Simulation summary

Compound & System & Functional & Remark & Result \\
\hline
elementary step CHNH2* + * → NH2* + CH* on Mo(110) & - & RPBE//rev-vdW-DF2 & not checked against measurements & energy of reaction with all species adsorbed separately -1.33 eV \\
Ru(0001) surface, no adsorbates or surface termination groups & reaction C5H5* + H* → CpH (ligand's removal by adsorbed hydrogen; following CpH → C5H5* + H*), slab model with a 1.01 nm² lateral cell & RPBE//r2SCAN+rVV10 & not checked against measurements & overall reaction energy, products separated 1.27 eV; reaction energy with products still adsorbed 0.47 eV; desorption energy of the gas-phase product 0.80 eV \\
bond cleavage in Ti(C6H6)2* to yield Ti(C6H6)* and C6H6* on the Si-terminated TiSi(210) slab (bulk cell with b < c < a) & - & r2SCAN+rVV10//rev-vdW-DF2 & this method puts whole depositions too far uphill & energy of reaction with all species adsorbed separately -0.77 eV \\
cyclo[CH(SiI)CHCHCHCH]* → cyclo[CH(Si)CHCHCHCH]* + I* on the Si-terminated (110) surface of Mo3Si & - & r2SCAN+rVV10//rev-vdW-DF2 & not checked against measurements & energy of reaction with all species adsorbed separately 0.10 eV \\
amorphous HfO2 with 6.7 OH per nm² & reaction O-H* + AsH3 → O-AsH2* + H2, 1.19 nm² cell & HSE06-D3(BJ)//r2SCAN+rVV10 & not checked against measurements; one patch of a glass that a learned potential made & reaction energy before product desorption, relative to the separated reactants 0.26 eV; reaction energy between isolated reactants and isolated products 0.39 eV; E_des of the gaseous product 0.13 eV \\
the reaction SiH3SiH2SiH2* → SiH2SiH2* + SiH3* on Ni/Si-terminated NiSi(111) & - & r2SCAN+rVV10//rev-vdW-DF2 & not checked against measurements & energy of reaction with all species adsorbed separately -1.35 eV \\
reaction MoO2Cl2* + SiH3* → MoO2Cl* + SiH3Cl* on Si-terminated hexagonal MoSi2(10-11) & - & optB88-vdW//rev-vdW-DF2 & this method puts whole depositions too far uphill & energy of reaction with all species adsorbed separately 0.36 eV \\
CH3N(CH2)CCHN(CH2)CH2* -> CH3N(CH)CCHN(CH2)CH2* + H* on δ-Ni2Si(100) with Ni termination, in the b < a < c setting & - & optB88-vdW//rev-vdW-DF2 & not checked against measurements & energy of reaction with all species adsorbed separately 0.31 eV \\
bond scission of adsorbed HCHO that gives CH2* and O* on cobalt (0001) & - & RPBE//rev-vdW-DF2 & not checked against measurements & energy of reaction with all species adsorbed separately -0.59 eV \\
bare (110) face of tungsten & reaction ethanedithiol → C2H5S2* + H* (ethanedithiol = 1,2-ethanedithiol), 1.13 nm² of surface per supercell & RPBE//r2SCAN+rVV10 & not checked against measurements & reaction energy before product desorption, relative to the separated reactants -2.96 eV \\
H-covered Si(001)-2×1 & reaction H* + H* → H2(g) (recombinative desorption) at the two atoms of one dimer (Si-H and Si-H), 2.36 nm² cell & HSE06-D3(BJ)//r2SCAN+rVV10 with a ωB97M-V cluster correction & not checked against measurements & overall reaction energy, products separated 2.31 eV; reaction energy with products still adsorbed 2.23 eV; desorption energy of the gas-phase product 0.08 eV \\
surface reaction RhCl(PF3)_ads → RhCl_ads + PF3_ads on Rh(111) with a Cl precoverage of 6.0 × 10¹⁴ atoms/cm² & slab area 1.01 × 10⁻¹⁴ cm² per cell & optB88-vdW//rev-vdW-DF2 & this method puts whole depositions too far uphill; the layer rearranges into a higher form than its reference, and a lower one may exist; an adsorbed state may be short-lived & energy of reaction with all species adsorbed separately -0.25 eV \\
amorphous SiO2 with 4.1 OH/nm² & reaction [C8H11O2Si]* + Ru(tmm)(CO)3 → [C8H11O2Si]Ru(tmm)(CO)2* + CO (Ru(tmm)(CO)3 = tricarbonyl(trimethylenemethane)ruthenium) at a full inhibitor layer of trimethoxy(phenyl)silane (bound by SiPh(OMe)3 + H* → SiC8H11O2* + CH4O; 2.1 per nm²), less one molecule per cell,, 1.45 nm² of surface per supercell & HSE06-D3(BJ)//r2SCAN+rVV10 & not checked against measurements; one patch of a glass that a learned potential made; the reference layer relaxed to a lower form; the slab has a lower form & reaction energy before product desorption, relative to the separated reactants 1.33 eV \\
bare Cu(111) & reaction HfCp(NMe2)3 → C11H22HfN3* + H* (by C-H scission; HfCp(NMe2)3 = (cyclopentadienyl)tris(dimethylamido)hafnium) at a full inhibitor layer of HCOOH (bound by HCOOH → CHO2* + ½ H2; 6.7 per nm²), 1.48 nm² cell & r2SCAN+rVV10 & not checked against measurements; the inhibitors move aside, over an unknown barrier & reaction energy before product desorption, relative to the separated reactants -0.94 eV \\
RhF6 + AlH2 → RhF5 + AlH2F reaction with all species adsorbed on Al/Rh-terminated RhAl(110) & - & rev-vdW-DF2 & this method puts whole depositions too far uphill & energy of reaction with all species adsorbed separately -4.51 eV \\
reaction Ir(cyclo[CCH2CH2CHCHCH2CH2CH])(EtCp)* → Ir(EtCp)* + cyclo[CCH2CH2CHCHCH2CH2CH]* on Ir(111) & - & rev-vdW-DF2 & this method puts whole depositions too far uphill & energy of reaction with all species adsorbed separately 0.03 eV \\
F loss from TaNF2* to give TaNF* and F* on the N-terminated (10-11) facet of epsilon-TaN & - & rev-vdW-DF2 & this method puts whole depositions too far uphill & energy of reaction with all species adsorbed separately -0.10 eV \\
Cu2O(100) with bridging OH at an areal density of 5.6/nm², standing in for copper's native oxide & reaction [C2H5O]* + Hf(NMe2)4 → NMe2* + [C2H5O]Hf(NMe2)3 (Hf(NMe2)4 = tetrakis(dimethylamido)hafnium) at a full inhibitor layer of ethanol (bound by EtOH + OH* → C2H5O* + H2O; 5.6 per nm²), less one molecule per cell,, 1.43 nm² of surface per supercell & HSE06-D3(BJ)//r2SCAN+rVV10 & not checked against measurements; in the adsorbed product the ligand only bridges to the surface; other bonds change too & reaction energy before product desorption, relative to the separated reactants 1.36 eV \\
reaction TiCpNCl* → TiCpN* + Cl* on N/Ti-terminated TiN(100) & - & r2SCAN+rVV10//rev-vdW-DF2 & this method puts whole depositions too far uphill & energy of reaction with all species adsorbed separately 0.78 eV \\